With HSE, we obtain for Al1 Ga2 O6 Sc1 (R-3) (remark: without LO-TO splitting) a highest phonon wavenumber at q = 0 (without LO–TO splitting) of 709 1/cm.